According to rev-vdW-DF2, Pb₂Sn₆Se₇S [Cm] (+1% biaxial strain in the (010) plane) has an electron effective mass m* of 0.22 m0.

At the r2SCAN level, ZrTiN₂ [C2/m] (-3% uniaxial strain along [100]) shows a longest Ti bond length in the first coordination shell of 2.283 Å and a mean transverse normal strain of 0.841 %.

At the rVV10 level, AgNCO [Cm] shows an E_f of -0.29 eV atom⁻¹.

At the GAM level, Ir₂ZnAl [Pm3̄m] shows an E_f of -0.60 eV atom⁻¹.